Calculated properties

Q: What does PBE0 give for AsGaS2Te (space group Imm2) (on the lattice of SbGaS2Te)?
A: The calculated band gap is 1.10 eV.

Task: estimate the r²SCAN result for La2Y2Lu2O9 (space group #156) (+2.4% strain applied along the [0001] axis).
Answer: calculated band gap 4.03 eV

Task: estimate the HSE06@PBE result for a nanosheet of Sn3Se4S2 (in-plane uniaxial ε = +2%, ⊥ shortest lattice translation, other dimensions kept constant).
Answer: calculated band gap 1.69 eV

Task: estimate the rSCAN result for a nanosheet of MoSeTe.
Answer: calculated band gap 1.33 eV

Task: estimate the PBE0 result for Ge (space group I4/mmm) (remark: doubtful: the run may have ended in a false, metastable or unconverged electronic or spin state).
Answer: calculated band gap 0.00 eV

Task: estimate the PBE+D3(BJ) result for Zr2S2SeTe (space group Pm).
Answer: calculated band gap 0.00 eV

Q: What does HSE06@PBE give for a nanosheet of WMoTe4 (in-plane uniaxial ε = +1.5%, ⊥ shortest lattice translation, other dimensions kept constant)?
A: The calculated band gap is 1.60 eV.

Task: estimate the LDA result for a nanosheet of Ta4MoS10 (in-plane strain: +1.6%, biaxial).
Answer: calculated band gap 0.00 eV